Calculations on an In atom (with a share of the trapped electrons; neighbours O at 2.04, 2.19, 2.32 and 2.40 Å; nearest metal In at 2.90 Å; 5.04 Å from the defect) at an O vacancy holding one H (charge -1; as H on metal; the missing O was bonded to 3 In; nearest metals In at 2.0 Å, In at 2.2 Å, In at 2.3 Å, Ga at 3.2 Å and Zn at 3.6 Å) in amorphous InGaZnO<sub>4</sub> with a low mass density of 4.75 g cm⁻³ with r²SCAN ΔSCF (remark: not checked against measurements; a learned potential made the glass; it may ionize in a larger cell; metals trap two of the electrons, and in HSE06 such forms are almost never as stable as charge +1; without the cell's charged background, about 0.2 eV higher per unit of positive charge) yield a core-level In 3d binding-energy shift (relative to its element's mean in the defect-free film) of -1.07 eV.